Calculated properties

parallel CdI2-type ZnBr2-on-ZrSe2 bilayer in AbC BcA registry, site letters run upward, cations lowercase and anions uppercase, layers constrained to equal in-plane lattice constants by DFT (LDA) (remark: not checked against measurements; rough, as the gap is nearly or fully closed) -> VBM relative to the vacuum level above -5.519 eV, E_CBM w.r.t. the vacuum above the top surface -5.375 eV
cleavage of the Si–N bond by aqueous HF2⁻ in the SiF3-NHBH2 cluster model of SiBN, extra explicit waters: 3, etchant: 1 M, mechanism: associative by r2SCAN-D4/SMD//B3LYP-D4 (remark: this method missed its lab check; no saddle was found, so a constrained structure stands in for it) -> G_rel of the 1st TS (forming Si–F bond, 25 °C, zero at separated reactants) 21.9 kJ/mol
wurtzite GaN co-doped with Zn (8.33% of cation sites) and Zr (8.33% of cation sites), (0001) film, equibiaxial strain +2%, one SQS realization (Ga40Zn4Zr4N48), single polarization domain by DFT (PBEsol) (remark: not checked against measurements) -> C11 282 GPa, C12 105 GPa, C13 94 GPa, C33 282 GPa, C44 83 GPa
short-circuited W(110)/HfO2(001)/W(110) capacitor with a polar Pca2_1 film, 8 cation planes thick, bcc W strained to fit the film, abrupt single-domain model, polarization counted from cubic fluorite, with 1/2 H added for each outermost cation at its top interface, polarized toward the top interface, at the interface that the polarization points away from by r2SCAN+rVV10 (remark: not checked against measurements) -> areal density of O(film)–W(electrode) contacts 19.1 per nm², shortest contact distance between film O and electrode W atoms 2.06 Å, mean contact distance d(O_film–W_electrode) 2.18 Å, areal density of Hf(film)–W(electrode) contacts 28.0 per nm², shortest contact distance between film Hf and electrode W atoms 2.93 Å, mean contact distance d(Hf_film–W_electrode) 3.43 Å
initially bare β-Si3N4(10-10), then modified (added HF: 6.8 per nm²), recoil ejection of NH3 from the surface, kick along the outward normal to the group NH3 as a whole, which has no covalent bonds to the surface and whose N lies 0.69 Å below the highest atom, 1.32 nm² cell at 0 K by HSE06 on r2SCAN geometries (remark: not checked against measurements) -> unrelaxed removal energy of neutral NH3 (all atoms fixed) 0.47 eV
the reaction Si2H6* → 2 SiH3* on Ru(10-15) precovered with 8.9 O per nm², 1.35 nm² cell by harmonic transition-state theory on r2SCAN+rVV10//rev-vdW-DF2 (remark: the same calculation in rev-vdW-DF2 missed its lab check on clean surfaces' barriers; it may split as it lands; the layer rearranges into a higher form than its reference, and a lower one may exist; the search may have missed a lower arrangement of the layer) -> decadic logarithm of the forward rate coefficient in s⁻¹ at 200 °C 7.5, decadic logarithm of the forward rate coefficient in s⁻¹ at 300 °C 8.5, decadic logarithm of the forward rate coefficient in s⁻¹ at 400 °C 9.1
HfO2(-111) (monoclinic, hydroxylated, terminal OH 2.3/nm², bridging OH 2.3/nm²), band of the Hf-O stretch of OH bonded to Hf (one mode per cell) at the reacting site before the step O-H* + SiCl4 → O-SiCl3* + HCl, simulation cell of 1.3 nm² by rev-vdW-DF2 -> average interatomic distance in the bonds that stretch 2.050 Å
CdF2 (111) surface, reaction Cd* + 2 F* + 2 NH3(g) → Cd vacancy + CdF2(NH3)2(g) at a top Cd atom (originally bonded to 7 F), cell area 1.50 nm² by r2SCAN+rVV10 (remark: not checked against measurements) -> overall energy of reaction per atom etched 3.16 eV
gaseous VH(vinyl)3, name: hydridotrivinylvanadium by ωB97M-V//ωB97X-D3(BJ) -> vanadium 3d content of the orbital vacated by vertical electron removal 84 %, carbon 2p content of the orbital vacated by vertical electron removal 14 %, r_rms of the orbital vacated on vertical ionisation 1.4 Å
the aqueous cleavage of the Si-O bond of Si(OH)2F-OSi(OH)3 (a cluster model of SiO2) by water, 6 further explicit waters, in pure water, associative path by ωB97M-V/SMD//B3LYP-D4 (remark: this method missed its lab check) -> gas-phase ΔE_el part of the activation Gibbs energy at 25 °C 78.7 kJ/mol, continuum solvation contribution to ΔG‡ at 25 °C -35.9 kJ/mol, ZPE correction to the activation free energy at 25 °C -5.1 kJ/mol, thermal enthalpy part of the Gibbs energy barrier at 25 °C -3.4 kJ/mol, -TΔS term in the Gibbs free energy barrier at 25 °C 7.7 kJ/mol
pre-reaction complex of the gas-phase oxidative addition Rh(acac)(CO) + HBr → RhH(acac)Br(CO), singlet; acac: acetylacetonate by PW6B95-D3(BJ)//ωB97X-D3(BJ) (remark: not checked against measurements) -> ΔH(298 K) relative to separated reactants -79.4 kJ/mol
H-terminated InN(000-1), reaction SiH2(g) + H* → SiH3* (insertion in a surface bond) at a surface N atom, H-covered to 0.75 monolayer, 1.30 nm² periodic surface cell by r2SCAN+rVV10 -> ZPE(TS) − ZPE(adsorbed state) -0.19 eV